First-principles data

| compound | system | method | remark | result |
|---|---|---|---|---|
| single W adatom on 3% biaxially tensile-strained Ir(111) | - | transition-state theory on r2SCAN+rVV10 | not checked against measurements; the program warned about an electronic state | jump rate per path along the easiest diffusion direction at 25 °C 4.6 s⁻¹; jump rate per path along the easiest diffusion direction at 100 °C 1100 s⁻¹; jump rate per path along the easiest diffusion direction at 250 °C 550000 s⁻¹; jump rate per path along the easiest diffusion direction at 400 °C 1.7e+07 s⁻¹ |
| bare Nb(110) | ordered monolayer of the phosphonic acid C12H27O3P (R-PO(OH)2 → RPO3H* + ½ H2, R = dodecyl), 4.34 molecules per nm², 1 per cell | BEEF-vdW on rev-vdW-DF2 geometries | not checked against measurements | average reaction energy per adsorbate (uncoated surface and gas as reference, negative = favourable) -3.43 eV; WF of the uncoated surface 4.68 eV |
| amorphous oxide of Ga and Zn in the atomic ratio 2:1 | O atom (bonded to 3 Ga at 1.87 to 2.15 Å), sample 5, generated by quenching, no defect introduced | HSE06 on r2SCAN geometries | such values missed their lab check; a learned potential made the glass | electric quadrupole coupling constant C_Q of the O-17 nucleus 4.41 MHz |
| amorphous In-Zn oxide (In:Zn = 1:3) | O atom (bonded to 3 In and 1 Zn; 3.52 Å from the defect) at interstitial H (charge +1; as a hydroxyl; nearest metals Zn at 2.3 Å, Zn at 2.5 Å, In at 2.6 Å, In at 2.9 Å and Zn at 2.9 Å) | HSE06 on r2SCAN geometries | such values missed their lab check; a learned potential made the glass; includes a lasting rearrangement of the glass | electric quadrupole coupling constant C_Q of the O-17 nucleus 2.50 MHz |
| H₁₂Si₁₀₈ model of a-Si:H with 10% H | reaction Si-H + H2S → Si-SH + H2 of one molecule with one Si-H bond, representative 1.49 Å Si–H bond, attacked Si with 2 H + 2 Si neighbours, leaving H with 1 Si | r2SCAN+rVV10 | barely checked against measurements; a learned potential made the glass; probably about 0.2 eV too low, to judge by coupled cluster on molecules | barrier to reaction from the molecule's energetically most favourable state beside the bond 1.44 eV |
| BH₂ on Ru(0001) with 3.1 Me-amd nm⁻² preadsorbed | 1.59 nm² cell, Me-amd: N,N'-dimethylacetamidinate | r2SCAN+rVV10//rev-vdW-DF2 | the same calculation in rev-vdW-DF2 missed its lab check on clean surfaces | formation energy referenced to gas-phase BH₃ and H₂ -2.21 eV |
| amorphous oxide of Ga and Zn in the atomic ratio 1:5 | Zn atom (neighbours O at 1.97, 2.00 and 2.04 Å; H at 1.67 Å; nearest metal Zn at 2.83 Å; 1.67 Å from the defect) at an O vacancy holding one H (charge 0; as H on metal; the missing O was bonded to 1 Ga and 2 Zn; nearest metals Ga at 1.8 Å, Zn at 1.9 Å, Zn at 1.9 Å, Zn at 3.2 Å and Zn at 3.3 Å) | LAK on r2SCAN geometries | not checked against measurements; a learned potential made the glass; it may ionize in a larger cell; the isotropic part lacks core polarization; this form is never the stable one in HSE06 | isotropic part of the ⁶⁷Zn hyperfine interaction -13.5 MHz; smallest-magnitude principal component of the zinc-67 hyperfine interaction -9.9 MHz; ⁶⁷Zn hyperfine coupling A_yy (intermediate-magnitude principal value) -14.7 MHz; principal ⁶⁷Zn hyperfine coupling constant of largest magnitude -16.0 MHz |
| free-standing La₂O₃ (0001) thin film of 6 cation layers (hexagonal, P-3m1) | Y-doped, 1 Y for La per 53 Å² cell, dopants in the topmost cation plane, bare, 2 × 2 lateral supercell, indexing cell 3.9 × 3.9 × 6.1 Å | LDA on r2SCAN+rVV10 geometries | not checked against measurements | solution energy (taking up bixbyite Y2O3 and giving off hexagonal La2O3) 0.676 eV per Y; change in vacuum-level offset upon doping (face nearer the dopants minus far face) -0.12 eV |